Formula	Space group	Functional	Atomic volume [Å³/atom]
La2Mn2O7	Fd-3m	r2SCAN+U	12.4